Simulation summary

Q: What does DFT-r2SCAN give for tetragonal Fe1 Ge3 La1 [I4mm, #107] (remark: without LO-TO splitting)?
A: The highest optical phonon frequency at Γ is 286 cm-1.